tungsten at the coincidence-lattice interface of rhodium (111) with the oxygen-terminated (0001) face of α-quartz SiO2 (interfacial solute density of one atom per 0.81 nm², 13:4 surface cells in coincidence at 13.9°, SiO2 side strained by -1.5% and -1.5%) was studied in r²SCAN (remark: this method missed its lab check; an idealized interface, with no sites tried inside the SiO2; the host has moments that may be an artifact; the fracture surfaces are metastable; the bare oxygen-rich face may have a lower form), where its Rice-Wang strengthening energy per solute atom (positive = strengthening, negative = embrittling), solute remaining on the Rh surface equals 1.04 eV and its ΔW_sep (solute on the Rh fracture surface) equals 0.20 J m⁻².
Within TASK on r²SCAN geometries, SnO2 (P42/mnm) with Nb on 3.12% of the Sn sites (8.6×10²⁰ cm⁻³) (periodic array of neutral dopants, at the undoped r2SCAN lattice, no spin-orbit coupling) (remark: the same calculation in HSE06 missed its lab check; dopant states pin the Fermi level, so the carrier count is an estimate) is found to have an optical band gap widening of the undoped host with the same number of electrons in the rigid-band model of 0.565 eV, an optical effective mass of the undoped host in the rigid-band approximation at the same electron concentration of 0.313 mₑ and a bare plasma frequency ω_p of the pristine host under rigid-band n-type doping to the same carrier density of 1.01 eV.
the gas-phase reaction SiBr(OMe)3 → SiBr(OMe)2 + OMe was studied in a collision-limit estimate on PBE0-D3(BJ) (remark: not checked against measurements), where its log10 of the upper limit to the high-pressure-limit rate constant (s⁻¹) at 200 °C equals -32.4, its log10 of the upper limit to the high-pressure-limit rate constant (s⁻¹) at 300 °C equals -23.3 and its log10 of the upper limit to the high-pressure-limit rate constant (s⁻¹) at 400 °C equals -16.9.
the reaction cyclo[CH(SiCl)CHCHCHCH]* → (Cp)* + SiCl* on Si-terminated ZrSi2(021) (axes c < a < b) was studied in optB88-vdW//rev-vdW-DF2 (remark: not checked against measurements), where its reaction energy for separately adsorbed reactants and products equals -0.56 eV.
SiC [F-43m] (tensile axis ∥ [110], all other σ_ij = 0) was studied in r²SCAN (remark: on a coarse k-mesh that may miss the band edges), where its band-gap energy at the highest point of the r2SCAN stress–strain curve equals 0.00 eV.
silicon (space group Fd-3m) substitutionally doped with thallium to 7.7×10²⁰ atoms/cm³ (1.56 atomic percent) (non-SOC calculation, ordered array of neutral impurities, host at its undoped r2SCAN lattice constants) was studied in r²SCAN (remark: not checked against measurements), where its Ω_cell × rms hole–dopant matrix element M_kk′ for k and k′ 0.58 Å⁻¹ apart at 0.29 eV from the band edge equals 140 eV Å³.
A C atom (in a molecule with no bond to the surface; bonded to 3 H and N; one of 4 alike) of intact adsorbed Zr(NEtMe)4 on amorphous SiO2 with 4.1 OH per nm² (coverage 0.69 per nm²) was studied in r²SCAN+rVV10 (remark: one small patch, and a learned potential made the glass; the surface is metastable, as it has a lower form; at best metastable, as a reacted form is lower), where its min. C-H bond distance equals 1.09 Å, its max. C-H bond distance equals 1.10 Å, its d(C–N) equals 1.47 Å and its vertical distance above the highest heavy atom of the adsorbate-free surface equals 1.9 Å.
Within GGA-PBEsol, F atom adsorption on the (100) surface of Cu [Fm-3m] (surface: vicinal (9 -1 1), unreconstructed, step direction: [011], terrace width: 11.4 Å, coverage: 1 F per 7.6 Å of step, site: terrace center, Cu neighbors: 4 (terrace)) (remark: not checked against measurements) is found to have an E − E(most stable terrace site) of 0.00 eV.
The reaction SiH2(NEt2)2 → SiH(NEt2)2* + H* (SiH2(NEt2)2 = bis(diethylamino)silane) at a full inhibitor layer of aniline (bound by aniline → C6H6N* + ½ H2; 1.9 per nm²), less one molecule per cell, on bare ruthenium(0001) (A = 1.57 nm², P = 10 Pa) was studied in transition-state theory on optB88-vdW//r²SCAN+rVV10 (remark: not checked against measurements; from a constrained structure, not a true saddle; with estimated vibrations), where its common logarithm of the rate coefficient for the reverse process (per second) at 250 °C equals 11.1 and its log10 of the reactive uptake coefficient at 250 °C equals 0.0.
Li/Y co-substituted wurtzite ZnO with cation-site fractions of 4.17% Li and 4.17% Y (cell and ions relaxed to zero stress, one Zn44Li2Y2O48 SQS cell, single ferroelectric domain) was studied in HSE (remark: not checked against measurements), where its 33 component of the piezoelectric stress tensor e equals 1.38 C/m2, its 31 component of the piezoelectric stress tensor e equals -0.60 C/m2, its 15 component of the piezoelectric stress tensor e equals -0.43 C/m2 and its piezoelectric modulus e31,f of a laterally clamped film equals -1.34 C/m2.
Within r²SCAN on HSE06 geometries, a vacancy–O defect pair (V(N)–O(N)) in Si2N2O [Cmc2_1] (charge +1, spin 1/2, about C1 symmetry, nucleus: Si with 1 O at 1.62 Å and 3 N at 1.71 to 1.73 Å, 3.0 Å from the atom with the most spin) (remark: this charge is never the stable one; the isotropic part lacks core polarization) is found to have a Fermi-contact hyperfine coupling a for silicon-29 of -20.4 MHz and a silicon-29 dipolar hyperfine coupling constant (A∥ − A_iso)/2 of -1.62 MHz.
Within HSE, interstitial N in InGaZnO4 [P2/m] (Ga and Zn ordered in rows, charge +2, spin 1/2, about Cs symmetry, nucleus: Zn with 3 O at 1.94 to 1.96 Å, 2.99 Å from the atom with the most spin, mean of 2 alike) is found to have an eQV_zz/h (⁶⁷Zn) of 36.3 MHz, a nuclear quadrupole coupling asymmetry η of 0.28, a Voronoi spin population of the atom of 0.004 electrons, a net s-electron spin within the atom's projector augmented-wave sphere of 0.001 electrons, a l = 1 component of the spin population in the atom's PAW sphere of 0.002 electrons and an integrated d spin density inside the atomic PAW sphere of 0.001 electrons.
The band of the antisymmetric C-H stretch of CH3 bonded to N (the highest in wavenumber of 3 such; one mode per cell) at the reacting site after the step N-H* + HfCp(NMe2)3 → N-Hf(C5H5)(NMe2)2* + HNMe2 on β-Si3N4(0001) with 6.0 NH2 and 6.0 NH per nm² (1.5 nm² cell) was studied in r²SCAN+rVV10 (remark: such values missed their lab check in r2SCAN+rVV10; the product may have lower forms), where its wave number (harmonic) equals 3098 cm-1, its anharmonic vibrational frequency in the Morse approximation equals 2970 cm-1 and its harmonic freq. (deuterated, H → D) equals 2290 cm-1.
the Σ9 (221)[1-10] symmetric tilt grain boundary in bcc Fe was studied in r²SCAN (remark: not checked against measurements; r2SCAN probably overstates its magnetism), where its W_sep equals 3.92 J m⁻².
A vacancy–O defect pair (V(Ga)–O(As)) in zincblende GaAs [F-43m] (charge -1, spin 1/2, about Cs symmetry, nucleus: As with 4 Ga at 2.45 to 2.50 Å, 4.17 Å from the atom with the most spin, mean of 2 alike) was studied in HSE (remark: the isotropic part lacks core polarization; in a test radical the isotropic part was over 25% off the all-electron value), where its Fermi contact hyperfine constant of ⁷⁵As equals 19.8 MHz and its axial component T of the As-75 hyperfine tensor (A∥ = a_iso + 2T) equals 15.6 MHz.
Within r²SCAN+rVV10, the reaction As-As + H2O → As-OH + H-As of one molecule with one As-As bond in a-As2Se3 (at one 2.48 Å bond picked as typical, with the attacked As bonded to 2 Se and 1 As, and the leaving As to 2 Se and 1 As at angles of 87° and 88° to the bond) (remark: not checked against measurements; a learned potential made the glass) is found to have a ΔE(free molecule + empty glass → pre-reaction complex) of -0.47 eV.
Within r²SCAN+rVV10//rev-vdW-DF2, CH3C(CH)O(a) → CH3CO(a) + CH(a) on the iridium (111) surface (remark: the same calculation in rev-vdW-DF2 missed its lab check) is found to have a transition-state energy relative to the adsorbed reactant of 0.60 eV.
polar orthorhombic ZrO2 with Ti substituting for 6.25% of the cations (biaxially strained (-2%) (111) film, single Zr30Ti2O64 SQS, coherent polarization reversal, O-crossing path through Pbcm (cation planes traversed)) was studied in r²SCAN+rVV10 (remark: this method missed its lab check; real films switch at far lower fields), where its homogeneous-switching coercive field from the path's steepest slope, forward equals 11.9 MV/cm and its intrinsic switching field from the maximum slope of the energy path, backward equals 11.5 MV/cm.
Within r²SCAN+rVV10//rev-vdW-DF2, CH3CCHCCH2 on Si-terminated NiSi2(111) (remark: the same calculation in rev-vdW-DF2 missed its lab check) is found to have an E_form using CH4 gas and H2 gas as references of 5.06 eV.
S substituting for Al at the coincidence interface of NiAl(110) with Ru(0001) (substituting for Al 0.7 Å from the interface plane, one solute atom per 0.93 nm², matched at 8:15 surface cells, rotated by 30°, Ru strained by -0.2% and -2.2%) was studied in r²SCAN (remark: not checked against measurements; an idealized interface, with no sites tried inside the Ru), where its energy change on moving the solute from a substitutional site in bulk NiAl to the segregation site equals -0.84 eV.
Within ωB97M-V//ωB97X-D3(BJ), gaseous ReI4 (name: rhenium tetraiodide) is found to have a spin multiplicity of the ground state of 4.
The reaction Mg(C5H5)2(g) + H* → MgC5H5* + C5H6(g) (exchange with a surface group; the molecule's C atom bonds to the surface group's H atom, and the rest of the molecule stays on the surface) at a surface N atom on H-covered GaN(000-1) (H on three top atoms in four, 1.05 nm² cell) was studied in ωB97M-V//r²SCAN+rVV10 (remark: not checked against measurements; includes a rearrangement after desorption), where its desorption energy of the volatile product equals -0.23 eV.
the Re + Re system (two neutral atoms in free space) (lowest-energy state found, zero impact parameter, as a function of c.m. collision energy) was studied in scalar-relativistic ωB97M-V (remark: not checked against measurements; lacks spin-orbit coupling, which matters here), where its internuclear separation at closest approach for E = 1 eV equals 1.823 Å, its internuclear separation at closest approach for E = 3 eV equals 1.734 Å, its internuclear separation at closest approach for E = 10 eV equals 1.589 Å, its internuclear separation at closest approach for E = 30 eV equals 1.418 Å and its internuclear separation at closest approach for E = 100 eV equals 1.198 Å.
Within a mean-field microkinetic model on RPBE//rev-vdW-DF2 (worse than guessing on published processes), NbCl5/SiCl4/H2 thermal ALD of NbSi2 (dosed in that order) on Si-terminated NbSi2(10-12) (doses: 10 Pa for 2 s then 100 Pa for 10 s then 100 Pa for 10 s, with 5 s purges) (remark: this model missed its lab check; some by-products' volatility is assumed; saturation is unsure, as dense layers rebuild the surface; no growth of NbSi2; that may be false, as this functional puts deposition too far uphill; not yet steady) is found to have a net Nb deposition per ALD cycle at 100 °C of 0.00 atoms/nm² and a net Si deposition per ALD cycle at 100 °C of 0.00 atoms/nm².
the aqueous oxidation of the Si-H bond of Si(SiH3)3-H (a cluster model of silicon) by H2O2 with NH3 (3 extra explicit H2O, preassociated etchant at 1 mol/L, multistep oxidation) was studied in ωB97M-V/SMD//B3LYP-D4 (remark: this method missed its lab check), where its reactant complex (RC) electronic energy relative to infinitely separated reactants equals -18.4 kJ/mol, its electronic energy of transition state 1 (silicon–oxygen bond formation) referenced to the infinitely separated reactants equals -1.1 kJ/mol, its electronic energy ΔE of the addition intermediate referenced to the free reactants equals -4.9 kJ/mol and its electronic energy of the product complex relative to the isolated reactants equals -436.5 kJ/mol.
Within r²SCAN+rVV10, one W atom on free-standing monolayer 1T-PtSe2 with one Se vacancy in the upper face (remark: not checked against measurements; may not be converged; a trap on the path costs more to leave; from below, a trap on the path costs more to leave; assumes that the spin changes freely) is found to have a permeation barrier through the sheet from the upper side, relative to the adsorption site where the atom lands of 3.00 eV and a through-layer migration barrier for an atom landing on the lower face, relative to its landing site of 0.02 eV.
Within PBEsol + defect scattering theory, off-center substitutional C at the Si site in PdSi [Pnma] (remark: not checked against measurements) is found to have an average residual resistivity per at.% over crystal directions, dilute limit of 26.0 μΩ cm per at.%.
Within r²SCAN on r²SCAN+rVV10 geometries, a substrate-free HfO2 film with a thickness of 7 cation layers, cut parallel to the (110) plane of the polar Pca21 crystal (polar axis along c, clean surfaces) (remark: not checked against measurements) is found to have an E_surf (mean of both faces) of 1.90 J m⁻², a total energy relative to the bulk m-phase (P21/c) of 680.8 meV per cation, a relative energy of the parent bulk polymorph, referenced to bulk monoclinic P21/c of 61.7 meV per cation and an unsigned vacuum potential jump ΔV_vac between opposite faces of 0.13 eV.
the gas-phase reaction [ZnHI]2 → 2 ZnHI was studied in a collision-limit estimate on PBE0-D3(BJ) (remark: not checked against measurements), where its log10 of the upper limit to the high-pressure-limit rate constant (s⁻¹) at 200 °C equals 8.9, its log10 of the upper limit to the high-pressure-limit rate constant (s⁻¹) at 300 °C equals 10.3 and its log10 of the upper limit to the high-pressure-limit rate constant (s⁻¹) at 400 °C equals 11.2.
the aqueous-phase reaction of Al(OH)2(OAlF(OH)(H2O))(H2O) with HF to give AlF2(OH)(H2O) and Al(OH)3(H2O) (solutes in molecular (undissociated) form, 1 M in pure water, implicit solvation only) was studied in LC-ωPBE-D3(BJ)/SMD//B3LYP-D4 (remark: checked against only a few measurements; the continuum hydrates HF too weakly), where its Δ_rG(25 °C) equals -15.4 kJ/mol.
Within B2GP-PLYP-D3(BJ)//ωB97X-D3(BJ), the reaction CFClBr2(g) + e⁻ → CFBr2⁻(g) + Cl(g) (remark: not checked against measurements) is found to have a thermochemical threshold at 0 K of 0.83 eV.
the gas-phase ion-pair formation e⁻ + Rh(acac)(C4H6) → Rh(acac)⁻ + 1,3-C4H6⁺ + e⁻ (acac: acetylacetonato, ligand: butadiene) was studied in PBE0-D3(BJ)//ωB97X-D3(BJ) (remark: not checked against measurements; a ground state's spin is unsure), where its thermochemical threshold at 0 K equals 11.16 eV.